Relaxed structures from a DFT study of these cases:
- C on O's site with added H near the interface of amorphous HfO2 on amorphous In3GaZn2O8
- C on O's site near the interface of amorphous HfO2 on amorphous In3GaZn2O8

They can include metastable forms and reference structures, such as a clean host or a free molecule. Learned potentials proposed many of the starting structures, and made any amorphous part.

A periodic cell (CGa10Hf40In30O159Zn20, charge +1, net moment 1 μB), relaxed in HSE06:
260
Lattice="11 0 0 0 11 0 0 0 26.6804" pbc="T T T"
O 4.342 5.786 0.326
In 1.716 9.236 0.25
O 5.041 0.029 0.524
O 3.476 8.29 0.72
Ga 0.834 4.067 0.75
In 9.658 1.808 0.942
O 10.51 5.388 0.91
Zn 5.056 1.884 1.092
O 0.412 7.781 1.116
O 7.037 5.317 1.421
Zn 6.909 7.402 1.407
O 7.426 9.666 1.462
O 8.863 7.358 1.571
In 9.611 9.401 1.778
In 1.916 0.938 1.899
O 0.61 2.578 1.912
O 1.946 5.074 1.944
O 0.698 10.217 1.883
In 4.851 9.528 1.953
In 3.654 6.541 2.1
Zn 7.21 0.422 2.259
In 8.902 5.273 2.339
O 3.563 2.15 2.432
Zn 5.905 4.145 2.395
Ga 0.732 6.453 2.397
O 9.236 0.412 2.469
O 6.452 2.304 2.465
O 5.382 7.635 2.745
O 9.197 3.221 2.782
O 3.107 10.412 2.919
Zn 3.011 3.821 3.234
O 2.107 7.358 3.28
O 4.598 5.046 3.437
O 5.757 10.728 3.537
O 10.497 5.965 3.656
In 1.517 9.259 3.672
Zn 4.182 0.846 3.858
Zn 7.755 2.463 3.905
O 10.252 9.108 3.878
In 10.994 3.338 4.022
O 7.917 5.638 4.239
O 0.644 1.278 4.344
In 9.93 0.119 4.511
In 5.767 6.601 4.632
In 9.227 7.398 4.641
O 1.831 4.022 4.713
O 7.99 0.692 4.879
O 7.274 8.114 4.856
In 6.617 9.948 5.298
O 3.442 1.326 5.525
O 7.057 3.126 5.622
O 3.826 6.967 5.629
O 9.79 3.612 5.7
O 1.813 9.389 5.735
Ga 8.102 4.669 5.842
In 2.6 5.315 6.123
In 1.494 1.017 6.277
O 6.332 5.552 6.329
O 4.739 9.742 6.317
O 9.901 7.879 6.532
Ga 3.33 8.522 6.477
O 10.554 0.033 6.567
In 7.651 1.454 6.822
Zn 5.51 3.641 6.792
Ga 4.263 0.433 6.915
Zn 0.257 9.179 6.956
O 7.443 10.401 7.182
O 5.6 1.604 7.391
O 3.826 4.279 7.382
O 1.039 5.521 7.423
O 8.809 5.267 7.471
In 10.619 3.991 7.666
O 2.753 0.274 7.934
O 0.747 2.187 7.937
Ga 9.187 6.999 7.935
Zn 6.339 6.108 8.138
O 2.825 8.125 8.196
O 8.859 2.202 8.262
In 10.229 0.582 8.656
O 6.31 4.095 8.746
O 7.577 7.53 8.724
Zn 1.517 6.686 8.932
O 0.446 9.752 8.855
In 7.098 9.579 9.038
Zn 5.401 1.466 9.327
Zn 2.079 1.942 9.321
O 10.461 7.04 9.274
In 4.289 4.516 9.415
In 2.524 9.738 9.535
O 5.293 10.547 9.571
In 8.062 3.585 9.708
O 10.082 4.304 9.743
O 9.015 10.047 9.737
O 3.905 2.537 9.843
O 5.264 6.461 9.79
O 2.656 5.554 10.198
Ga 10.507 8.75 10.215
O 10.287 1.166 10.648
O 6.994 1.781 10.555
O 2.357 0.48 10.667
O 1.56 7.927 10.651
Ga 9.85 5.907 10.808
In 6.995 7.032 11.039
O 8.011 5.244 11.137
In 3.696 7.171 11.076
O 6.739 9.074 11.201
O 1.446 2.917 11.261
O 9.197 7.646 11.325
O 3.674 9.191 11.406
Ga 5.241 10.106 11.448
C 6.55 1.77 11.812
In 10.351 2.964 11.793
O 0.052 9.637 11.846
In 8.991 10.962 11.757
Zn 0.891 0.418 11.875
In 3.379 2.032 11.867
O 5.372 1.078 12.035
In 1.944 4.771 12.076
O 3.951 4.056 12.194
O 0.003 5.59 12.222
O 5.332 6.769 12.492
O 7.459 1.382 12.731
In 1.282 8.209 12.767
Zn 8.198 4.032 12.898
O 10.771 1.273 13.237
Ga 5.009 5.096 13.233
O 2.601 6.565 13.184
In 9.091 8.694 13.201
O 2.583 1.007 13.507
O 5.287 10.033 13.566
O 6.458 4.113 13.753
Zn 5.853 8.123 13.901
O 1.097 3.892 13.954
O 7.636 7.499 13.979
O 10.69 7.588 14.013
Zn 3.345 10.386 14.308
Hf 6.308 0.58 14.373
Hf 10.963 5.616 14.404
O 9.179 4.654 14.492
O 2.286 8.76 14.591
Hf 1.14 2.006 14.707
Zn 9.858 0.527 14.878
O 4.371 5.321 14.99
O 5.065 1.958 15.084
O 8.071 0.231 15.3
Hf 3.153 7.003 15.311
Zn 8.245 6.64 15.543
O 0.591 10.935 15.474
O 4.901 8.065 15.598
O 10.383 2.359 15.674
Hf 5.806 3.912 15.737
O 1.498 5.922 15.813
O 2.431 2.371 16.241
O 7.466 2.684 16.248
O 10.003 5.96 16.315
O 3.175 10.708 16.277
O 5.877 10.858 16.269
Hf 9.228 3.828 16.436
O 6.953 5.389 16.415
Hf 1.445 9.7 16.736
Hf 4.314 1.232 16.913
O 7.635 7.929 17.021
O 2.529 7.835 17.248
Hf 5.805 8.928 17.192
Hf 7.77 0.861 17.301
O 4.723 3.38 17.345
O 10.832 8.294 17.397
O 0.102 4.072 17.587
Hf 0.633 6.406 17.642
O 9.473 10.67 17.629
Hf 1.968 3.303 17.924
O 8.589 4.592 18.216
O 9.193 2.042 18.253
Hf 9.05 8.787 18.309
O 5.968 1.277 18.369
Hf 7.073 6.009 18.363
O 5.313 7.392 18.398
O 4.498 9.896 18.526
O 7.224 10.009 18.503
O 1.311 10.661 18.5
O 3.354 1.909 18.699
O 2.162 5.167 18.698
O 0.872 2.112 19.126
Hf 10.469 0.547 19.232
Hf 10.02 3.655 19.438
O 5.96 4.842 19.372
Hf 3.628 8.144 19.407
Hf 5.254 3.012 19.471
O 10.678 5.868 19.491
O 8.353 7.182 19.476
O 1.516 7.719 19.743
O 10.015 9.488 19.971
Hf 5.893 10.694 20.029
Hf 2.494 0.676 20.11
O 6.822 2.474 20.546
Hf 1.525 5.774 20.63
O 3.628 6.545 20.642
O 4.515 1.029 20.732
O 9.82 1.928 20.7
O 8.708 4.505 20.73
O 2.717 9.713 20.749
O 5.065 9.017 20.902
O 0.629 0.181 21.003
O 0.476 3.985 21.021
Hf 9.303 6.342 21.132
O 4.284 3.684 21.16
Hf 0.706 9.071 21.185
O 7.326 10.632 21.369
O 2.295 1.921 21.727
O 0.109 6.978 21.866
Hf 7.492 3.509 22.03
Hf 0.308 2.143 22.08
O 8.049 7.605 22.091
Hf 4.388 5.491 22.231
O 6.404 5.219 22.4
O 2.254 5.633 22.527
Hf 3.898 9.141 22.6
Hf 4.158 2.15 22.659
Hf 8.213 9.521 22.656
O 1.958 8.56 22.817
O 10.227 9.397 22.784
O 4.215 0.034 23.12
O 8.854 5.349 23.074
O 6.197 2.365 23.275
O 8.91 2.611 23.282
O 4.781 7.373 23.27
O 4.038 4.051 23.642
O 0.6 0.677 23.712
O 0.432 3.25 23.813
Hf 7.272 6.587 23.802
Hf 1.355 6.863 23.819
O 8.623 10.906 24.241
O 7.285 8.644 24.255
O 3.215 1.822 24.559
Hf 9.726 4.211 24.552
Hf 7.547 1.697 24.675
Hf 10.519 10.246 24.677
O 3.741 9.205 24.847
O 6.146 0.192 24.94
O 10.939 5.911 24.901
O 5.765 5.816 25.002
O 2.812 6.307 25.044
Hf 1.177 1.902 25.248
O 0.592 8.503 25.234
Hf 4.136 0.117 25.26
O 8.042 3.508 25.479
O 8.425 6.251 25.48
Hf 3.847 4.348 25.607
Hf 4.494 7.398 25.587
Hf 7.308 9.89 26.064
O 10.857 0.569 26.18
O 10.601 3.12 26.205
O 9.308 9.15 26.21
O 2.167 3.505 26.279
Zn 6.769 4.693 26.297
O 5.267 3.21 26.414
Hf 10.039 7.111 26.357
O 2.382 0.29 26.496
O 6.047 8.312 26.545
O 7.963 0.959 26.627

A periodic cell (CGa10Hf40In30O159Zn20), relaxed in HSE06:
260
Lattice="11 0 0 0 11 0 0 0 26.6804" pbc="T T T"
O 4.337 5.793 0.322
In 1.718 9.244 0.25
O 5.041 0.038 0.525
O 3.476 8.296 0.717
Ga 0.837 4.071 0.757
In 9.659 1.814 0.945
O 10.516 5.395 0.912
Zn 5.059 1.892 1.103
O 0.411 7.787 1.113
O 7.038 5.319 1.42
Zn 6.905 7.403 1.415
O 7.431 9.672 1.462
O 8.861 7.359 1.56
In 9.612 9.402 1.78
In 1.922 0.943 1.909
O 0.616 2.58 1.915
O 0.702 10.222 1.882
O 1.947 5.074 1.956
In 4.851 9.531 1.95
In 3.66 6.541 2.104
Zn 7.217 0.426 2.264
In 8.905 5.277 2.34
O 3.57 2.155 2.448
Zn 5.926 4.146 2.418
Ga 0.733 6.459 2.399
O 9.244 0.415 2.47
O 6.47 2.307 2.462
O 9.206 3.224 2.776
O 5.381 7.639 2.754
O 3.111 10.416 2.922
Zn 3.017 3.828 3.258
O 2.11 7.369 3.265
O 4.606 5.047 3.436
O 5.758 10.733 3.53
O 10.493 5.974 3.657
In 1.516 9.264 3.674
Zn 4.18 0.842 3.879
Zn 7.776 2.456 3.914
O 10.247 9.104 3.871
In 0.002 3.329 4.035
O 7.905 5.629 4.232
O 0.663 1.267 4.341
In 9.941 0.114 4.522
O 1.837 4.017 4.736
In 5.76 6.586 4.66
In 9.228 7.394 4.662
O 8.001 0.687 4.88
O 7.27 8.102 4.863
In 6.612 9.945 5.285
O 3.463 1.319 5.553
O 7.043 3.105 5.62
O 3.816 6.934 5.632
O 9.77 3.566 5.691
O 1.822 9.374 5.726
Ga 8.087 4.653 5.833
In 2.604 5.278 6.193
In 1.506 1.027 6.291
O 6.326 5.514 6.349
O 4.737 9.727 6.307
O 9.928 7.901 6.531
Ga 3.333 8.501 6.472
O 10.574 0.025 6.564
In 7.656 1.45 6.835
Zn 5.512 3.603 6.831
Ga 4.266 0.408 6.957
Zn 0.297 9.177 6.982
O 7.423 10.393 7.158
O 5.608 1.578 7.423
O 3.847 4.259 7.443
O 8.836 5.302 7.405
O 1.019 5.489 7.456
In 10.563 3.964 7.694
O 2.732 0.253 7.937
O 0.745 2.181 7.949
Ga 9.212 7.008 7.928
Zn 6.418 6.017 8.186
O 2.815 8.117 8.181
O 8.87 2.204 8.268
In 10.232 0.574 8.648
O 7.588 7.509 8.691
O 6.358 4.021 8.796
O 0.444 9.742 8.881
Zn 1.531 6.663 8.958
In 7.016 9.521 8.978
O 10.47 7.052 9.29
Zn 5.447 1.404 9.374
Zn 2.069 1.936 9.352
In 4.348 4.453 9.494
O 5.185 10.469 9.502
In 2.542 9.72 9.562
O 8.963 10.007 9.633
O 10.024 4.301 9.739
O 5.318 6.423 9.824
O 3.926 2.466 9.851
In 8.02 3.437 9.902
O 2.701 5.518 10.189
Ga 10.389 8.773 10.184
O 7.133 1.39 10.555
O 1.696 7.883 10.646
O 2.298 0.453 10.698
O 10.216 1.1 10.658
Ga 9.817 5.891 10.808
In 3.738 7.179 11.048
In 7.004 7.038 11.116
O 1.448 2.911 11.226
O 8.006 5.242 11.189
O 6.727 9.101 11.155
O 9.147 7.644 11.311
Ga 5.244 10.158 11.441
O 3.702 9.204 11.468
In 8.656 10.986 11.597
C 6.562 1.932 11.738
Zn 0.755 0.341 11.813
In 10.365 2.923 11.785
O 0.037 9.528 11.818
In 3.392 1.992 11.881
O 5.382 1.071 12.038
In 1.945 4.764 12.049
O 3.94 4.046 12.195
O 0.008 5.598 12.196
O 5.319 6.778 12.524
In 1.32 8.181 12.742
O 7.426 1.542 12.769
Zn 8.133 3.964 12.882
O 10.839 1.301 13.231
Ga 4.979 5.093 13.244
O 2.585 6.538 13.224
In 9.154 8.781 13.156
O 2.644 1.038 13.569
O 5.296 10.041 13.598
O 6.45 4.186 13.814
O 1.111 3.902 13.938
O 7.67 7.579 13.948
Zn 5.867 8.15 13.916
O 10.695 7.597 13.989
Hf 6.3 0.633 14.311
Zn 3.367 10.377 14.299
Hf 10.963 5.624 14.37
O 9.19 4.636 14.451
O 2.283 8.768 14.598
Hf 1.169 2.019 14.693
Zn 9.853 0.569 14.806
O 4.345 5.322 15.011
O 5.076 1.995 15.103
O 8.067 0.29 15.263
Hf 3.146 7.002 15.311
Zn 8.241 6.673 15.501
O 0.573 10.947 15.47
O 4.899 8.066 15.606
O 10.394 2.378 15.666
Hf 5.803 3.944 15.756
O 1.486 5.93 15.814
O 2.441 2.382 16.253
O 7.471 2.727 16.272
O 9.991 5.969 16.285
O 3.18 10.714 16.283
O 5.895 10.887 16.266
Hf 9.242 3.846 16.408
O 6.951 5.437 16.41
Hf 1.444 9.717 16.711
Hf 4.319 1.245 16.903
O 7.636 7.958 17.01
Hf 5.806 8.957 17.178
Hf 7.766 0.878 17.268
O 2.527 7.841 17.264
O 4.7 3.409 17.366
O 10.826 8.302 17.389
O 0.109 4.094 17.584
Hf 0.621 6.412 17.624
O 9.467 10.685 17.616
Hf 1.982 3.319 17.924
O 8.597 4.614 18.203
O 9.2 2.054 18.25
Hf 9.048 8.807 18.297
O 5.97 1.299 18.366
Hf 7.079 6.031 18.353
O 5.319 7.417 18.398
O 4.497 9.915 18.529
O 7.225 10.028 18.506
O 1.308 10.673 18.491
O 3.356 1.918 18.703
O 2.16 5.188 18.7
O 0.875 2.129 19.123
Hf 10.468 0.563 19.215
Hf 10.016 3.667 19.422
O 5.973 4.856 19.368
Hf 3.623 8.157 19.384
Hf 5.254 3.028 19.462
O 10.675 5.882 19.491
O 8.357 7.202 19.472
O 1.51 7.736 19.753
O 10.014 9.507 19.964
Hf 5.898 10.713 20.023
Hf 2.493 0.685 20.1
O 6.82 2.484 20.549
Hf 1.521 5.791 20.62
O 3.629 6.566 20.637
O 4.516 1.042 20.734
O 9.82 1.942 20.697
O 8.707 4.516 20.725
O 2.719 9.726 20.746
O 5.07 9.037 20.902
O 0.63 0.197 20.998
O 0.474 3.999 21.019
Hf 9.303 6.353 21.121
O 4.281 3.699 21.154
Hf 0.704 9.088 21.177
O 7.324 10.647 21.377
O 2.296 1.933 21.724
O 0.103 6.99 21.87
Hf 7.494 3.519 22.026
Hf 0.31 2.16 22.067
O 8.047 7.612 22.091
Hf 4.386 5.504 22.22
O 6.402 5.228 22.4
O 2.255 5.647 22.521
Hf 3.9 9.153 22.588
Hf 4.157 2.16 22.651
Hf 8.21 9.528 22.655
O 1.958 8.574 22.814
O 10.224 9.409 22.782
O 4.213 0.045 23.121
O 8.852 5.354 23.072
O 6.196 2.376 23.277
O 8.906 2.619 23.285
O 4.781 7.384 23.269
O 4.036 4.064 23.636
O 0.6 0.686 23.711
O 0.428 3.259 23.811
Hf 7.273 6.592 23.799
Hf 1.354 6.876 23.81
O 8.621 10.912 24.242
O 7.286 8.649 24.257
O 3.213 1.834 24.557
Hf 9.724 4.221 24.552
Hf 7.546 1.705 24.674
Hf 10.52 10.256 24.672
O 3.743 9.216 24.848
O 6.146 0.198 24.94
O 10.941 5.92 24.898
O 5.766 5.824 25.003
O 2.811 6.319 25.038
Hf 1.175 1.912 25.245
O 0.593 8.514 25.232
Hf 4.136 0.128 25.259
O 8.041 3.514 25.482
O 8.43 6.253 25.476
Hf 3.847 4.355 25.601
Hf 4.493 7.407 25.583
Hf 7.309 9.896 26.065
O 10.857 0.577 26.178
O 10.601 3.127 26.207
O 9.309 9.156 26.208
O 2.166 3.517 26.277
Zn 6.762 4.694 26.3
O 5.261 3.211 26.411
Hf 10.039 7.118 26.355
O 2.384 0.301 26.498
O 7.966 0.964 26.625
O 6.046 8.319 26.55

A periodic cell (CGa10Hf40In30O159Zn20), relaxed in HSE06:
260
Lattice="11 0 0 0 11 0 0 0 26.6804" pbc="T T T"
O 4.351 5.797 0.319
In 1.718 9.258 0.251
O 5.048 0.031 0.527
Ga 0.836 4.085 0.735
O 3.474 8.305 0.719
In 9.637 1.829 0.931
O 10.513 5.405 0.896
Zn 5.067 1.882 1.115
O 0.408 7.8 1.111
O 7.032 5.321 1.418
Zn 6.907 7.405 1.401
O 7.425 9.686 1.472
O 8.859 7.37 1.567
In 9.62 9.407 1.773
O 0.625 2.602 1.904
O 1.948 5.086 1.931
O 0.713 10.221 1.893
In 1.913 0.947 1.958
In 4.85 9.542 1.965
In 3.652 6.548 2.085
Zn 7.221 0.408 2.345
In 8.904 5.279 2.324
Zn 5.927 4.143 2.421
Ga 0.732 6.467 2.384
O 9.253 0.418 2.457
O 3.579 2.143 2.474
O 6.464 2.298 2.48
O 9.195 3.219 2.722
O 5.375 7.645 2.732
O 3.119 10.417 2.953
Zn 3.028 3.836 3.234
O 2.111 7.357 3.274
O 4.599 5.062 3.421
O 10.493 5.982 3.631
O 5.757 10.711 3.576
In 1.525 9.253 3.685
Zn 4.196 0.842 3.921
Zn 7.79 2.488 3.914
O 10.259 9.11 3.869
In 0.023 3.336 3.964
O 7.899 5.652 4.205
O 0.704 1.266 4.29
In 9.952 0.135 4.487
In 5.744 6.631 4.615
In 9.21 7.404 4.611
O 1.84 4.035 4.703
O 7.265 8.136 4.827
O 8.007 0.705 4.867
In 6.61 9.95 5.348
O 3.539 1.259 5.629
O 7.019 3.137 5.602
O 9.772 3.673 5.571
O 3.815 6.992 5.652
O 1.825 9.373 5.744
Ga 8.052 4.683 5.815
In 2.572 5.345 6.128
In 1.572 0.983 6.244
O 6.309 5.575 6.282
O 9.879 7.828 6.511
Ga 3.323 8.529 6.542
O 4.774 9.709 6.456
O 10.621 10.994 6.49
In 7.621 1.47 6.822
Zn 5.451 3.614 6.812
Zn 0.247 9.117 6.938
Ga 4.316 0.404 7.12
O 7.497 10.409 7.188
O 3.776 4.312 7.395
O 0.989 5.549 7.398
O 5.628 1.627 7.464
In 10.651 3.929 7.526
O 8.78 5.203 7.473
O 0.88 2.223 7.819
Ga 9.141 6.959 7.914
O 2.717 0.2 7.982
O 9.043 2.301 8.003
Zn 6.211 6.144 8.084
O 2.724 8.106 8.232
In 10.243 0.576 8.506
O 6.218 4.17 8.65
O 7.524 7.528 8.645
O 0.327 9.717 8.825
Zn 1.42 6.697 8.956
In 7.037 9.58 9.039
O 10.387 7.054 9.269
Zn 2.082 1.853 9.352
In 8.053 3.701 9.431
Zn 5.633 1.574 9.528
In 4.197 4.48 9.451
O 5.283 10.643 9.541
O 10.155 4.321 9.639
In 2.409 9.722 9.576
O 3.953 2.476 9.839
O 5.208 6.401 9.782
O 8.919 10.194 9.795
O 7.357 1.931 10.226
O 2.603 5.679 10.256
Ga 10.405 8.852 10.29
O 10.671 1.214 10.363
O 1.237 8.116 10.742
O 2.319 0.426 10.766
Ga 9.83 5.976 10.781
O 8.089 5.234 10.929
In 6.975 6.944 10.955
O 6.516 8.919 11.044
O 1.652 2.983 11.212
In 3.782 7.162 11.152
In 8.569 0.663 11.342
In 10.597 3.135 11.287
O 9.111 7.706 11.302
O 3.613 9.15 11.336
Ga 5.179 10.151 11.431
Zn 0.726 0.427 11.878
In 3.517 1.911 11.892
O 4.021 4.033 12.149
O 10.707 9.739 12.111
O 5.332 0.861 12.244
In 2.027 4.79 12.157
O 10.943 5.427 12.161
O 5.415 6.675 12.514
C 9.421 2.072 12.71
In 1.204 8.308 12.818
O 7.76 10.483 12.962
In 9.009 8.793 13.095
Ga 5.092 5.002 13.23
O 2.597 6.638 13.157
O 10.557 1.383 13.34
O 2.418 0.993 13.5
Zn 8.236 3.375 13.467
O 5.073 9.817 13.662
O 6.494 4.018 13.815
O 10.605 7.546 13.933
Zn 5.832 8.045 13.936
O 1.122 3.929 13.962
O 7.666 7.664 14.093
Hf 6.311 0.331 14.17
Zn 3.276 10.395 14.301
Hf 10.92 5.619 14.395
O 9.15 4.7 14.574
Hf 1.125 2.064 14.728
O 2.201 8.75 14.653
O 4.359 5.268 14.946
Zn 9.821 0.57 15.083
O 5.178 1.915 15.108
Hf 3.143 6.974 15.296
O 8.028 0.368 15.403
O 0.564 10.944 15.461
Zn 8.248 6.644 15.553
O 10.41 2.421 15.746
O 4.888 7.939 15.669
Hf 5.8 3.877 15.78
O 1.479 5.926 15.804
O 2.427 2.397 16.22
O 5.831 10.747 16.195
O 3.129 10.715 16.278
O 7.491 2.794 16.385
O 6.925 5.42 16.439
O 10.02 5.993 16.35
Hf 9.257 3.89 16.526
Hf 1.424 9.694 16.728
Hf 4.345 1.194 16.845
O 7.637 7.928 17.062
Hf 5.808 8.917 17.183
Hf 7.757 0.916 17.321
O 2.506 7.821 17.265
O 4.65 3.392 17.357
O 10.823 8.311 17.413
O 0.14 4.109 17.636
O 9.472 10.695 17.65
Hf 0.653 6.425 17.657
Hf 2.02 3.31 17.929
O 5.936 1.268 18.331
O 9.229 2.073 18.28
O 8.619 4.649 18.284
Hf 9.039 8.807 18.328
Hf 7.061 6.03 18.376
O 5.317 7.388 18.445
O 4.493 9.883 18.527
O 7.221 10.024 18.518
O 1.303 10.658 18.505
O 3.357 1.877 18.678
O 2.193 5.176 18.721
O 0.897 2.123 19.136
Hf 10.481 0.563 19.238
O 5.968 4.814 19.361
Hf 3.631 8.143 19.4
Hf 5.236 2.995 19.456
Hf 10.061 3.67 19.473
O 10.698 5.881 19.525
O 8.358 7.199 19.502
O 1.517 7.723 19.754
O 10.014 9.501 19.991
Hf 5.892 10.687 20.025
Hf 2.5 0.672 20.094
O 6.828 2.453 20.515
Hf 1.539 5.782 20.642
O 4.522 1.036 20.725
O 9.841 1.935 20.724
O 3.633 6.559 20.666
O 8.745 4.502 20.778
O 2.725 9.714 20.753
O 5.074 9.024 20.912
O 0.643 0.185 21.012
O 0.509 3.987 21.042
Hf 9.31 6.357 21.144
O 4.297 3.687 21.161
Hf 0.71 9.08 21.188
O 7.319 10.645 21.377
O 2.31 1.92 21.722
O 0.115 6.989 21.887
Hf 7.475 3.499 22.002
Hf 0.334 2.141 22.087
O 8.045 7.62 22.099
Hf 4.397 5.494 22.237
O 6.415 5.225 22.392
O 2.263 5.64 22.544
Hf 3.902 9.147 22.598
Hf 4.158 2.148 22.656
Hf 8.214 9.535 22.657
O 1.963 8.571 22.825
O 10.229 9.408 22.792
O 4.217 0.038 23.122
O 8.863 5.388 23.099
O 6.194 2.368 23.265
O 8.891 2.632 23.279
O 4.793 7.383 23.28
O 4.042 4.051 23.643
O 0.613 0.679 23.724
O 0.429 3.248 23.819
Hf 7.273 6.603 23.805
Hf 1.354 6.875 23.822
O 8.626 10.927 24.234
O 7.288 8.664 24.26
Hf 9.726 4.216 24.543
O 3.214 1.825 24.559
Hf 7.545 1.71 24.67
Hf 10.516 10.257 24.679
O 6.142 0.205 24.94
O 10.937 5.92 24.902
O 3.739 9.215 24.852
O 5.762 5.813 24.996
O 2.813 6.32 25.05
O 0.59 8.516 25.236
Hf 4.135 0.127 25.266
Hf 1.182 1.903 25.264
O 8.048 3.516 25.488
O 8.412 6.278 25.495
Hf 3.857 4.356 25.605
Hf 4.497 7.409 25.584
Hf 7.302 9.912 26.076
O 10.857 0.575 26.188
O 10.604 3.128 26.205
O 9.304 9.168 26.213
O 2.171 3.521 26.269
Zn 6.766 4.697 26.298
O 5.262 3.207 26.424
Hf 10.035 7.123 26.351
O 2.388 0.313 26.514
O 6.049 8.321 26.546
O 7.965 0.969 26.61
